compound	symmetry	case	lab value	method	remark	calculated band gap [eV]
CaY2Te3(11-20)	P-3m1	4.4 Å slab	-	HSE06	-	0.21
CuNb2O6(100)	P-1	14.6 Å slab	CuNb2O6 (phase not stated): band gap = 1.9 eV (powder, p-type, solution combustion synthesis, calcined at 600 C)	HSE06	not the ground state	3.24
La2Ni2Sn(100)	P4/mbm	7.5 Å slab	-	HSE06	-	0.00
In2GaAlTe4	I-42m	(100) surface, 8.3 Å film	-	HSE06	-	0.82
SrCaHgP2	Cmc21	-	-	HSE06	-	1.17
AgCd2AlO4(100)	I-42m	5.1 Å slab	-	HSE06	-	2.07
ZrHgS2	C2/c	-	-	rMGGAC	-	0.00
galena (PbS)	Fm-3m	(110) surface plane, 8.3 Å slab	bulk PbS (galena, Fm-3m): band gap = 0.4 eV	PBEsol	-	1.24
SnTe3(100)	P4/nmm	8.8 Å slab	-	PBEsol	-	0.00
SrLaAg2Ge2(11-20)	P-3m1	9.1 Å slab	-	r2SCAN	-	0.00
KRuOCl4	C2/m	-	-	PBEsol+DMFT	-	0.00
CaTiSb2	R3m	-	-	r2SCAN	-	0.00
Sc2Cu4AlGa5	Cmmm	-	-	optB86b-vdW	-	0.00
AgCrO3F	C2/m	-	-	rVV10	-	1.40
SrPdAgAs2(100)	P4/nmm	6.6 Å slab	-	r2SCAN	-	0.00
CrMoFe	Cmmm	-	-	SCAN+rVV10	doubtful	0.00